Calculated properties

Q: What does r2SCAN give for the (411) surface plane of tetragonal PdAg4Au4 in I4/mmm?
A: The specific surface energy is 1.1 J/m^2.

Task: estimate the HSE06 result for InAl(BO3)2 in R-3.
Answer: calculated minimum direct energy gap 6.06 eV and bandgap calculated with spin–orbit coupling (SOC) 6.00 eV

Q: What does r2SCAN+DMFT at 600 K with a fixed double counting, paramagnetic give for monoclinic Co3In2O8 in C2/m?
A: The DMFT spectral gap in the paramagnetic state is 0.0 eV, the DMFT mass enhancement is 1.42, the DMFT Sommerfeld coefficient per mole of formula units is 39.6 mJ/(mol K²), the equal-time local moment from DMFT is 1.225 μ_B and the DMFT persistent local moment is 0.33 μ_B.

Q: What does r2SCAN give for tetragonal Ta2FeB2 in P4/mbm?
A: The magnetic moment per atom is 0.0 μB/atom.

Q: What does r2SCAN give for the (110) surface plane of orthorhombic Y3AlO6 in Cmc21?
A: The specific surface energy is 1.1 J/m^2.

Task: estimate the r2SCAN result for orthorhombic TiAsTe in Immm.
Answer: magnetic moment per atom 0.0 μB/atom

Q: What does PBEsol give for tetragonal Nb5Pd4P4 in I4/m?
A: The density ρ is 8.82 g cm⁻³, the energy relative to competing phases is -1 meV per atom and the DOS at the Fermi level is 0.45 per eV per atom.

Task: estimate the PBEsol+DMFT at 600 K with a fixed double counting, paramagnetic result for L21 Co2TiAl.
Answer: DMFT spectral gap in the paramagnetic state 0.0 eV, DMFT mass enhancement 1.70, DMFT Sommerfeld coefficient per mole of formula units 19.5 mJ/(mol K²), max. local √⟨m_z²⟩ (DMFT) 1.58 μ_B and largest PM-state long-lived site magnetic moment along one axis calculated with DMFT 0.40 μ_B